Calculated properties

According to r2SCAN meta-GGA, the (001) face of YGa6 (space group P4/nbm) (top layer a half-occupied layer of Y, then Ga) has an E_surf of 1.22 J m⁻².

According to r²SCAN+rVV10, the (001) face of C12H10O2PbS2 (space group P21/c) (top layer H, then H (out of HO), a half-occupied layer of H2C4, O (out of HO), C and C) has a calculated band gap at the surface of 1.21 eV.

At the HSE06 hybrid DFT level, Te-site F in HgBeTe2 (space group I-42d) shows a transition level (+/−) above Ev of 0.91 eV, a transition level (+/−) below Ec of 1.00 eV, a transition level (−/3−) above Ev of 1.49 eV and a transition level (−/3−) below Ec of 0.42 eV.

At the r²SCAN with HSE06 band edges level, Sb on Sn's site in ZnSnAsP (space group I212121) shows a donor level (+/0) above Ev of 1.00 eV and a donor level (+/0) below Ec of 0.14 eV.

At the r2SCAN meta-GGA level, the (10-10) surface of CeGa2 (space group P6/mmm) (ending in Ga over Ce) shows a site-projected magnetic moment of the outermost Ce atoms of 1.06 μ_B.

According to r2SCAN meta-GGA, the (010) face of Pd7Se4 (space group P21212) (top layer Pd, then PdSe) has a work function φ of 4.87 eV.

At the r2SCAN meta-GGA level, the neutral Si vacancy in y-yttrium pyrosilicate (Wyckoff position 2e at (0.71, 0.25, 0.13), Si-rich limit) shows a change in total magnetization of 0.0 μ_B.

According to r2SCAN meta-GGA, the (110) face of Tl (thallium metal) (space group Im-3m) (top layer Tl, then Tl) has an E_surf of 0.35 J m⁻². As measured, Tl (phase not stated) has a mean surface energy of 0.56 J/m² (553 K).

According to r²SCAN+rVV10 with HSE06 band edges, S-site F in HfS2 (hafnium disulphide) (space group P63/mmc) (in the growth environment that most promotes this defect) has an E_form (EF at midgap) of 0.26 eV.

At the HSE06 hybrid DFT level, Ni migration by the vacancy mechanism in ZnO (wurtzite, on Zn's site, paired with a vacancy of Zn, charge -2, unpaired electrons: 2) (remark: this method missed its lab check) shows a (0 0 1) in-plane migration barrier of 1.04 eV.

According to r2SCAN meta-GGA, a statistically disordered mixed crystal of ZnSe1−xOx (x = 0.073) (space group F-43m) has an average nearest-neighbor distance d(Zn–Se) of 2.45 Å and an average nearest-neighbor distance d(Zn–O) of 2.06 Å.

At the r2SCAN meta-GGA level, the (112) face of NdRh2B2C (space group I4/mmm) (top layer B, then NdRh2C) shows a displacement of surface boron atoms away from the middle of the slab of -0.38 Å.